Calculated properties

Q: What does PBEsol give for MgZnSe2 (#156) (+3% [0001] uniaxial strain)?
A: The volume per atom is 25 Å3/atom.

Q: What does MVS give for Mg2Ti2Ir2InAl (#115) (-0.5% isotropic strain within the (001) plane) (remark: doubtful)?
A: The conduction-band effective mass is 0.97 m_e.

Task: estimate the r²SCAN result for PuCo3 (#166).
Answer: net spin moment 1.9 μB/atom

Task: estimate the HISS result for xenon (#225) (at 4 GPa).
Answer: computed lowest direct bandgap 8.130 eV
In the lab, Xe (solid, Fm-3m) at ambient pressure shows a band gap of 9.28 eV (exciton absorption spectrum).

Task: estimate the LDA result for vanadium(IV) selenide (#186).
Answer: computed Eg 0.0 eV

Q: What does HSE06+BSE give for Zn2HfSiO6 (#146)?
A: The n(589 nm) with excitonic effects is 1.991.

Task: estimate the r2SCAN+D3(BJ) result for C18H15IF3NO (P1).
Answer: volume per atom 11 Å3/atom

Q: What does N12 give for Mn2RhSe4 (#12) (ferromagnetic alignment) (remark: doubtful: it relaxed to a cell whose proportions differ from the given one's by over 8%)?
A: The computed Eg is 0.0 eV.

Task: estimate the r2SCAN+rVV10 result for WPt2Se4Te2 (#8) (remark: doubtful: it includes the strain energy of another functional's geometry).
Answer: E_f -0.3 eV/atom

Q: What does r2SCAN+D3(BJ) give for C8H10N2 (#14) (at 6 GPa)?
A: The longest C bond length in the first coordination shell is 1.153 Å and the volume change is -19.68 %.

Task: estimate the r²SCAN result for orthorhombic tungstia (#60) (+3.6% [001] uniaxial strain, lateral dimensions fixed).
Answer: conduction-band effective mass 0.40 m_e
As measured, unstrained WO3 (P21/c) has an electron mass of 0.9 m_e (298 K, approximate value).

Q: What does MACE-MPA-0 (machine-learned potential) give for HfVCo2B6 (C2/m)?
A: The volume per atom is 8 Å3/atom.